Calculated properties

Within HSE06, La3AlTiTe7 in P63 is found to have a calculated band gap of 1.30 eV.